First-principles data

Task: estimate the r²SCAN result for an O atom (bonded to 1 Ga and 2 Zn; 2.70 Å from the defect) at interstitial H (charge -1; as a hydroxyl; nearest metals Zn at 2.4 Å, Ga at 2.5 Å, Zn at 2.5 Å, Zn at 2.5 Å and Ga at 3.0 Å) in amorphous Ga-Zn oxide (Ga:Zn = 1:2) (remark: not checked against measurements; a learned potential made the glass; metals trap two of the electrons, and in HSE06 such forms are almost never as stable as charge +1; without the cell's charged background, about 0.2 eV higher per unit of positive charge; with the core hole its sign may differ).
Answer: initial-state O 1s binding-energy shift (relative to its element's mean in the defect-free film) -0.34 eV and initial-state O 1s binding-energy shift (relative to the same atom without the defect) 0.17 eV

Q: What does transition-state theory on rev-vdW-DF2//r²SCAN+rVV10 give for the reaction [C2H3O2]* + MoO2Cl2 → Cl* + [C2H3O2]MoO2Cl* at a full inhibitor layer of acetic acid (bound by AcOH → C2H3O2* + ½ H2; 6.7 per nm²) on clean Cu(111) (1.48 nm² cell, gas at 10 Pa) (remark: not checked against measurements; from a constrained structure, not a true saddle; the top may be a constrained point on the way into the layer; with estimated vibrations)?
A: The log10 of the rate constant of the reaction from the adsorbed state in s⁻¹ (400 °C) is 7.7.

Task: estimate the a mean-field microkinetic model on optB88-vdW//rev-vdW-DF2 (worse than guessing on published processes) result for the thermal ALD cycle RhF6 / purge / Si2H6 / purge for Rh on Rh(111) (doses: 10 Pa for 2 s then 100 Pa for 10 s, with 5 s purges) (remark: this model missed its lab check; some by-products' volatility is assumed; saturation is unsure, as dense layers rebuild the surface).
Answer: highest temperature of the ALD window (scanned from 50 to 400 °C) 400 °C

Q: What does HSE06 give for interstitial hydrogen in a monoclinic HfO2(010) stack between Pt(111) electrodes (1.7 Å from the electrode's outer plane at interface 1, 9.4×10¹³ per cm²) (remark: one site in one model; run without spin; not checked against measurements)?
A: The formation energy at the electrode's Fermi level (against H2 molecules) is -0.36 eV.

Task: estimate the RPBE result for Ru vacancy diffusion in hcp Ru (path: a nearest-neighbour hop in the basal plane).
Answer: migration barrier 2.18 eV

Q: What does PBEsol + defect scattering theory give for Si_{Al} in IrAl (space group Pm-3m) (remark: not checked against measurements)?
A: The residual resistivity in the dilute limit is 1.02 μΩ cm per at.%.

Task: estimate the HSE06 on r²SCAN+rVV10 geometries result for wurtzite GaN with Ti on 12.5% of the cation sites and compensating vacancies on 4.17% of the cation sites (stress-free, one quasi-random Ga40Ti6N48 cell, lowest unconstrained path found for polarization reversal in 48 formula units) (remark: not checked against measurements).
Answer: switching barrier 99.5 meV per formula unit

Q: What does PBE0-D3(BJ)//ωB97X-D3(BJ) give for the gas-phase ion-pair formation e⁻ + AsCl2 → AsCl⁺ + Cl⁻ + e⁻ (remark: not checked against measurements)?
A: The thermochemical threshold energy at 0 K is 8.68 eV.

Task: estimate the ωB97M-V//ωB97X-D3(BJ) result for the gas-phase dissociative ionization e⁻ + V(OMe)4 → V(OMe)3 + OCH3⁺ (rearranged) + 2 e⁻ (remark: not checked against measurements).
Answer: thermochemical threshold energy at 0 K 10.53 eV

Q: What does LDA give for LaScO3 crystallized in a perovskite lattice ((001) film at +3% biaxial strain, space group P21/m) (remark: not checked against measurements)?
A: The strain energy relative to the stress-free cell is 110.7 meV per formula unit and the mean in-plane stress (positive if tensile) is 8.6 GPa.

Task: estimate the transition-state theory on RPBE//r²SCAN+rVV10 result for the etch step (*Si)2(*SiCl)SiCl + CF2(g) → (*Si)(*SiCl)SiCl-CF2-*Si (CF2 inserting into the Si-Si back bond) on Si(100)-2×1 with the dangling bond of every dimer atom saturated by one Cl (1.18 nm² cell) (remark: r2SCAN+rVV10 missed its lab check on barriers).
Answer: log10 of the rate of crossing the barrier in s⁻¹ (from the gas at 1 Torr, per free site, 25 °C) -20.8, log10 of the rate of crossing the barrier in s⁻¹ (from the gas at 1 Torr, per free site, 250 °C) -11.6 and log10 of the rate of crossing the barrier in s⁻¹ (from the gas at 1 Torr, per free site, 600 °C) -6.6

Task: estimate the HSE06 on r²SCAN geometries result for an In atom (neighbours O at 2.12, 2.13, 2.16, 2.35 and 2.48 Å; H at 1.88 Å; nearest metal Ga at 3.08 Å; 1.88 Å from the defect) at interstitial H (charge -1; as H on metal; nearest metals In at 1.9 Å, Ga at 2.0 Å, Zn at 2.6 Å, Ga at 3.1 Å and Zn at 3.4 Å) in amorphous InGaZnO4 (a-InGaZnO4) (remark: such values missed their lab check, which had only other elements; a learned potential made the glass; usually not the lowest form at this charge).
Answer: quadrupole coupling C_Q of ¹¹⁵In -126 MHz and field-gradient asymmetry η 0.46

Task: estimate the rev-vdW-DF2 result for the band of the umbrella of CH3 bonded to Si (3 modes per cell) at the reacting site after the step O-H* + SiMe3(NMe2) → O-SiMe3* + HNMe2 on 4H-SiC(0001), with one OH on each top Si atom (1.0 nm² cell) (remark: an idealized termination; the product may have lower forms).
Answer: harmonic wavenumber (intensity-weighted mean) 1238 cm-1

Task: estimate the ωB97M-V/C-PCM//B3LYP-D4 result for the aqueous cleavage of the Si-F bond of SiH2(SiH3)-F (a cluster model of silicon after a halogen's etch) by acid hydrolysis with H3O⁺ (3 further explicit waters, etchant at 1 mol/L, associative path) (remark: this method missed its lab check; probably too high, as the hydronium must stay beside the bond).
Answer: Gibbs energy barrier at 25 °C (largest rise from the reactants or any minimum reached first) 77.5 kJ/mol and log10 of the Eyring rate per bond in s⁻¹ (25 °C, 1 mol/L of etchant) -0.8

Task: estimate the ωB97M-V//r²SCAN+rVV10 result for Hf(MeCp)2Me(OMe) adsorbed on β-Si3N4(0001) with 6.0 NH2 and 6.0 NH per nm² (coverage 0.67 per nm², intact) (remark: not checked against measurements).
Answer: adsorption energy (negative if bound) -0.90 eV

Q: What does B3LYP-D4/C-PCM give for the third transition state in the aqueous oxidation of the Si-Si bond of SiH2(OH)-SiH2CH3 (a cluster model of carbon-doped silicon) by peracetic acid (3 further explicit waters, etchant at 1 mol/L, multistep oxidation; at this point: 2 Si-O bonds form, Si-Si breaks and O-O breaks)?
A: The Si-Si distance (bond to the leaving group) is 2.453 Å, the magnitude of the imaginary frequency is 496 cm-1, the Si-O distance (forming bond) is 2.888 Å and the angle between the forming bond and the bond to the leaving group is 100 degrees.

Task: estimate the HISS result for a near-interface C dangling bond (three C–Si back bonds) in polar-face 4H-SiC/SiO2 after H addition (1.0 Å into the 4H-SiC from interface 2, the C face, (000-1), of 4H-SiC against SiO2) (remark: one site in one model; shallow levels aren't counted; a lower structure may be missing).
Answer: stable charge across the gap of 4H-SiC 0.00 e

Task: estimate the r²SCAN ΔSCF on HSE06 geometries result for an Al atom (bonded to 1 H at 1.77 Å and 4 N at 1.92 to 2.00 Å; bonded to the added H; 4.2 Å into the Al0.25Ga0.75N from the interface at the Ga face (0001) of GaN) at interstitial H (charge -1; 4.8 Å into the Al0.25Ga0.75N from the interface at the Ga face (0001) of GaN) in a stack of pseudomorphic Al0.25Ga0.75N on GaN(0001) (remark: atoms' shifts narrowly missed their lab check; one small model of the interface; the alloy is an ordered stand-in; the frozen core made Al's shifts 12% off in test molecules).
Answer: core-level Al 2p binding-energy shift (relative to the same atom without the defect) -0.61 eV

Task: estimate the LDA result for the P21/c monoclinic phase of ZrO2 with B dopants at 12.5% of cation sites and charge-neutralizing O vacancies at 3.12% of sites (stress-free, one quasi-random Zr28B4O62 cell).
Answer: mean static permittivity (at fixed strain) 17.1, lowest principal static permittivity (at fixed strain) 15.0, middle principal static permittivity (at fixed strain) 17.7 and highest principal static permittivity (at fixed strain) 18.6

Q: What does HSE06 give for Cu_{C} in C (space group Fd-3m) (charge -1, spin 1, about C2v symmetry)?
A: The net spin on all the C atoms is 1.40 electrons and the net spin on all the Cu atoms is 0.60 electrons.

Task: estimate the r²SCAN result for interstitial H next to interstitial H in α-Al2O3 (space group R-3c) (charge +2, C1 symmetry, local vibrational mode: the 3rd highest of 6, a bend or wag of H across its bond to O).
Answer: isotope shift of the harmonic wavenumber (D in place of H at both of the defect's H) -336.3 cm-1, harmonic H/D wavenumber ratio (D in place of H at both of the defect's H) 1.358 and isotope shift of the harmonic wavenumber (¹⁸O in place of ¹⁶O at an O 0.99 Å from the defect's H) -2.1 cm-1

Task: estimate the r²SCAN-D4/SMD//B3LYP-D4 result for the aqueous cleavage of the Si-Cl bond of Si(OSiH3)3-Cl (a cluster model of SiO2 with leftover Cl) by water (helped by HF) (3 further explicit waters, etchant at 1 mol/L, an alternative to the lowest path found, direct path with no adduct) (remark: this method missed its lab check).
Answer: Gibbs energy barrier at 25 °C (largest rise from the reactants or any minimum reached first) 60.8 kJ/mol

Task: estimate the r²SCAN+rVV10 result for one H2O molecule in non-crystalline Si2N2O (at one cell's bottleneck, in a ring of 7 Si, 6 N and 1 O atoms, centred 0.96 Å from the nearest atom of the undisturbed glass, closest contact H to O 1.38 Å, at the transition state) (remark: a learned potential made the glass; for the intact gas, which may also react with the glass).
Answer: harmonic wavenumber of the guest with the glass held still (highest mode) 3160 cm-1, harmonic wavenumber of the guest with the glass held still (2nd highest mode) 2730 cm-1, harmonic wavenumber of the guest with the glass held still (3rd highest mode) 1680 cm-1, harmonic wavenumber of the guest with the glass held still (4th highest mode) 980 cm-1, harmonic wavenumber of the guest with the glass held still (5th highest mode) 900 cm-1 and harmonic wavenumber of the guest with the glass held still (6th highest mode) 850 cm-1

Q: What does PBEsol ΔSCF on r²SCAN+rVV10 geometries give for a surface Hf atom (bonded to 6 O, and to N of the adsorbate; 3.0 Å below the adsorbate-free surface's top heavy atom) beside reacted Hf(NMe2)4 (turned into C8H25HfN4 (with H from the slab, on Hf and O)) on amorphous HfO2 with 6.7 OH groups/nm² (coverage 0.84 per nm²) (remark: its lab check passed, but had no case like this; one small patch, and a learned potential made the glass; its calibration, in a metal, may not carry over; other products may be lower; less sure for a transition metal in a compound)?
A: The core-level Hf 4f7/2 binding energy (from the vacuum level of the adsorbate-free surface, calibrated to one measured line) is 20.61 eV.

Q: What does HSE06 give for regular indium-oxygen bond near the interface of amorphous Al2O3 on amorphous InGaZnO4 (3.3 Å into the amorphous InGaZnO4 from interface 2, total charge 0, reaction: In-O + HF → In-F + H-O) (remark: one path at one site in one model; the start was held apart, and is no minimum; the start is hardly a minimum; the path dips below its start; not checked against measurements)?
A: The energy of the initial state relative to the neutral site alone and HF in the gas is 0.19 eV.

Task: estimate the ωB97M-V//ωB97X-D3(BJ) result for the gas-phase dissociative electron attachment e⁻ + Si2Br6 → SiBr3⁻ + SiBr3 (parent molecule: hexabromodisilane) (remark: not checked against measurements).
Answer: thermochemical threshold energy at 0 K -0.02 eV

Task: estimate the rev-vdW-DF2 result for an ordered monolayer of the carboxylic acid C11H5F17O2 (R-COOH → RCOO* + H*, R = 1H,1H,2H,2H-perfluorodecyl, H* on a surface anion) on uncoated Cu2O(111) substrate (2.15 molecules per nm², 2 per cell) (remark: this kind of calculation missed its lab check; a non-stoichiometric surface may be more stable; protons moved, so the layer isn't quite the equation's product; includes a rearrangement of the surface).
Answer: monolayer thickness (from the uncoated surface's top atom to the molecules', not counting H) 10.0 Å

Task: estimate the B2GP-PLYP-D3(BJ)//ωB97X-D3(BJ) result for the gas-phase dissociative ionization e⁻ + GeCl4(NMe3) → GeCl4 + NMe3⁺ + 2 e⁻ (remark: not checked against measurements).
Answer: thermochemical threshold energy at 0 K 8.00 eV

Q: What does r²SCAN-D4/SMD//B3LYP-D4 give for the aqueous-phase reaction Si(GeH3)(SiH3)(OH)-SiH3 + F⁻ (Si–Si cleavage, SiGe cluster model) (3 further explicit waters, etchant at 1 mol/L, associative path) (remark: this method missed its lab check)?
A: The Gibbs energy of the reactant complex relative to the separated reactants (25 °C) is 12.7 kJ/mol, the Gibbs energy of the first transition state relative to the separated reactants (Si-F forms, 25 °C) is 46.7 kJ/mol, the Gibbs energy of the first intermediate relative to the separated reactants (adduct, 25 °C) is 23.5 kJ/mol, the Gibbs energy of the second transition state relative to the separated reactants (Si-Si breaks, 25 °C) is 69.3 kJ/mol, the Gibbs energy of the second intermediate relative to the separated reactants (with the bond broken and a new group on the center, 25 °C) is 53.4 kJ/mol and the Gibbs energy of the product complex relative to the separated reactants (25 °C) is -56.0 kJ/mol.

Q: What does r²SCAN give for an O atom (bonded to 1 In and 2 Zn; to 2 In and 1 Zn without the defect; 3.01 Å from the defect) at an O vacancy (charge +2; the missing O was bonded to 1 Ga and 3 Zn; nearest metals Ga at 2.1 Å, Zn at 2.2 Å, Zn at 2.3 Å, Zn at 2.7 Å and Zn at 3.2 Å) in amorphous 2:1:2 indium-gallium-zinc oxide (remark: such values missed their lab check; a learned potential made the glass; includes a lasting rearrangement of the glass)?
A: The quadrupole coupling C_Q of ¹⁷O is 2.46 MHz and the field-gradient asymmetry η is 0.53.

Q: What does PBEsol on HSE06 geometries give for Vac_{O}–Zr_{Si} in alpha-quartz SiO2 (space group P3_221) (charge -1, spin 1/2, about C1 symmetry, nucleus: Si with 4 O at 1.58 to 1.63 Å, 3.27 Å from the atom with the most spin) (remark: the isotropic part lacks core polarization)?
A: The isotropic ²⁹Si hyperfine coupling a is -17.0 MHz and the axial ²⁹Si hyperfine coupling b (A∥ = a + 2b) is -1.08 MHz.

Q: What does r²SCAN-D4//ωB97X-D3(BJ) give for the F-loss channel forming HfF2Cl⁻ in DEA to gaseous HfF3Cl (remark: not checked against measurements)?
A: The thermochemical threshold energy at 0 K is 5.83 eV.